First-principles data

## orthorhombic SnCoCuTe4 (space group #74)
DFT-r2SCAN results
Debye temperature (elastic): 230.2 K

## rhombohedral GaAuPdBa (space group #160)
DFT-HSE06 results
Debye temperature (elastic): 174.5 K

## LuVPO (space group Pmma), on the lattice of LuVAsO
DFT-PBEsol results
Debye temperature (elastic): 254.5 K

## orthorhombic PdK2F3Cl (space group #38)
DFT-r2SCAN results
Debye temperature (elastic): 233.7 K

## rhombohedral AlPt (space group #166), on the lattice of PtCu
DFT-PBEsol results
Debye temperature (elastic): 387.2 K

## orthorhombic Sn4Ca2Sr (space group #71)
DFT-r2SCAN results
Debye temperature (elastic): 192.6 K

## tetragonal Rh2W (space group #139)
DFT-PBEsol results
Debye temperature (elastic): 425.0 K

## tetragonal InAuNi2 (space group #123)
DFT-r2SCAN results
Debye temperature (elastic): 312.6 K